Simulation summary

| Crystal | Case | Functional | Remark | C 1s core-electron binding energy (CEBE) relative to that of C with 3 H and one Si as bonded neighbours in the free Me3SiNMe2 molecule [eV] | Initial-state component of the C 1s chemical shift with respect to C with one Si and 3 H neighbours in N,N-dimethyltrimethylsilylamine vapour [eV] | Electronic relaxation component of the C 1s core-electron binding energy (CEBE) shift from C coordinated by 3 H and one Si in gas-phase N,N-dimethyltrimethylsilylamine [eV] |
|---|---|---|---|---|---|---|
| α-quartz SiO2(10-10) with 7.6 vicinal silanols per nm² | C atom (in C3H9Si; bonded to 3 H and Si; one of 3 alike) of the adsorbed product of the step O-H* + SiMe3(NMe2) → O-SiMe3* + HNMe2, coverage 0.76 per nm² | r2SCAN ΔSCF on r2SCAN+rVV10 geometries | not checked against measurements; the product may have lower forms | -0.20 | 0.47 | -0.67 |